tetragonal CdP₂, Sn-on-P substitution (Sn_P) | the study of a defect (r²SCAN, against HSE06's band edges) | E_f(defect) at E_F = (E_V + E_C)/2 for the most favorable chemical potentials: 1.15 eV | formation energy of the defect on its preferred site (Fermi level at midgap, most favourable chemical potentials): 1.15 eV